AlGaSe3(010) (#8) (5.7 Å slab) was studied in PBEsol, where its surface energy γ equals 0.23 J/m².
The (110) surface of PtSn4 (Ccce) (11.2 Å film) was studied in PBEsol, where its surface energy γ equals 0.76 J/m².
Within PBEsol, NbTaCN(11-20) (#160) (4.7 Å slab) is found to have a surface energy γ of 3.11 J/m².
Within PW91, ordered W0.5Mo0.5O2(100) (#65) (3.5 Å slab) (remark: doubtful: it includes the strain energy of another functional's geometry) is found to have a surface energy γ of 1.78 J/m².
Within MACE-MPA-0+D3(BJ) (machine-learned potential), a (110) slab of orthorhombic tridymite (SiO2) (#20) (13.1 Å slab) is found to have a surface energy γ of 1.84 J/m². Experimentally, SiO2 (amorphous) has a mean surface energy of 0.27 J/m² (surface enthalpy).
Within PET-MAD-S 1.6 (machine-learned potential), Sn4PbSeTe4(110) (#107) (6.4 Å slab) is found to have a surface energy γ of 0.13 J/m².
CsCl-type FeCo(110) (10.0 Å slab) was studied in WC (remark: doubtful: it includes the strain energy of another functional's geometry), where its surface energy γ equals 2.82 J/m².
Within PBE, WHf3O8(010) (#65) (3.5 Å slab) is found to have a surface energy γ of 1.13 J/m².
Within PBE, Co2MoTi3(110) (#42) (8.6 Å slab) is found to have a surface energy γ of 2.31 J/m².
Within SevenNet-0 (machine-learned potential), the (100) surface of TiGeSb (P4/nmm) (9.2 Å film) is found to have a surface energy γ of 0.96 J/m².
Within PBEsol, the (110) surface of In3PAs2 (C2221) (11.4 Å film) is found to have a surface energy γ of 0.80 J/m².
Ag2S(100) (#96) (4.5 Å slab) was studied in PET-MAD-S 1.6 (machine-learned potential), where its surface energy γ equals 0.40 J/m².
The (10-10) surface of wurtzite AlN (P63mc) (8.1 Å film) was studied in PBEsol, where its surface energy γ equals 2.29 J/m².
The (100) surface of CrAs (Pnma) (5.6 Å film) was studied in CHGNet 0.3.0 (machine-learned potential) (remark: doubtful: the cells may differ in a second way, such as a distortion that only some of them made, so their differences needn't come from the stated change), where its surface energy γ equals 0.83 J/m².
B2 CuPd(110) (#221) (12.8 Å slab) was studied in MACE-MPA-0 (machine-learned potential), where its surface energy γ equals 1.35 J/m².
Within PBEsol, the (11-20) surface of YScAlN3 (P3m1) (8.0 Å film) is found to have a surface energy γ of 2.29 J/m².
The (11-20) surface of MgZnSSe (P3m1) (10.1 Å film) was studied in SCAN (remark: doubtful: it includes the strain energy of another functional's geometry), where its surface energy γ equals 0.41 J/m².
Within MACE-MPA-0 (machine-learned potential), perovskite MgGeO3(001) (#62) (7.4 Å slab) is found to have a surface energy γ of 1.19 J/m².
Within PBEsol, Al(111) (21.0 Å slab) is found to have a surface energy γ of 1.01 J/m². As measured, Al (Fm-3m) has a mean surface energy of 1.1 J/m² (300 K, approximate).
Within SevenNet-l3i5 (machine-learned potential), Pb2Mo(0001) (#180) (5.0 Å slab) is found to have a surface energy γ of -0.06 J/m².
ordered In0.4Ga0.6As(100) (#5) (13.8 Å slab) was studied in PET-OMat-S (machine-learned potential), where its surface energy γ equals 0.69 J/m².
The (100) surface of TiRuO4 (P-421m) (9.3 Å film) was studied in MACE-MPA-0 (machine-learned potential), where its surface energy γ equals 0.92 J/m².
ordered Zr0.5Ti0.5Si(100) (#11) (15.4 Å slab) was studied in PBE (remark: doubtful: it includes the strain energy of another functional's geometry), where its surface energy γ equals 1.79 J/m².
Within r2SCAN, Cd3S2Se(11-20) (#156) (8.5 Å slab) (remark: doubtful: it includes the strain energy of another functional's geometry) is found to have a surface energy γ of 0.40 J/m².
Within PBE, the (010) surface of MgCdZn2Te4 (Cm) (9.0 Å film) is found to have a surface energy γ of 0.23 J/m².
wurtzite GaAs(11-20) (#186) (10.2 Å slab) was studied in PBE+D3(BJ) (remark: doubtful: it includes the strain energy of another functional's geometry), where its surface energy γ equals 0.74 J/m². Experimentally, GaAs (F-43m) has a surface energy of 0.87 J/m² ((110) face, fracture energy, fracture experiments).
Within r2SCAN, Ti2CN(010) (#65) (4.2 Å slab) is found to have a surface energy γ of 1.74 J/m².
Within PET-MAD-S 1.6 (machine-learned potential), the (10-10) surface of K2GeF6 (P-3m1) (4.9 Å film) is found to have a surface energy γ of 0.30 J/m².
ordered Zr0.5Ti0.5O2(001) (#4) (15.2 Å slab) was studied in PBEsol, where its surface energy γ equals 2.34 J/m².
Within PBEsol, In2Ca3As4(001) (#58) (4.3 Å slab) is found to have a surface energy γ of 0.77 J/m².
ordered W0.8Mo0.2(100) (#12) (19.3 Å slab) was studied in MACE-MPA-0 (machine-learned potential), where its surface energy γ equals 3.58 J/m².
Within LDA, hexagonal VB2(11-20) (4.5 Å slab) (remark: doubtful: it includes the strain energy of another functional's geometry) is found to have a surface energy γ of 3.97 J/m².